When BaCdPt in P4/nmm is calculated with r2SCAN+rVV10, the density of states within about 0.2 eV of the Fermi level is 0.274 states/eV per atom. We ran mTASK on MnFe3 in Pmmn and found that its density of states within about 0.2 eV of the Fermi level is 0.764 states/eV per atom, its spin polarisation near the Fermi level is -68.13 % and its largest spin moment on one atom is 3.379 μB. When TaRhCoPt in Pmmm (+1% uniaxial strain along [001], other dimensions held) is calculated with DFT (LDA), the density of states within about 0.2 eV of the Fermi level is 0.722 states/eV per atom, the mean Fermi velocity is 2.911 10⁵ m/s, the spin polarisation near the Fermi level is -2.31 %, the largest spin moment on one atom is 0.295 μB, the energy relative to the unstrained cell is 1.534 meV/atom and the uniaxial stress, positive in tension is 4.524 GPa. When Zr₅Zn₂Al in I4/mmm, No. 139 is calculated with DFT-PBEsol, the density of states within about 0.2 eV of the Fermi level is 0.864 states/eV per atom, the shear modulus (Hill average) is 42.70 GPa, the Young's modulus (Hill average) is 113.2 GPa, the elastic constant C11 is 154.3 GPa, the elastic constant C12 is 75.88 GPa and the elastic constant C13 is 95.71 GPa.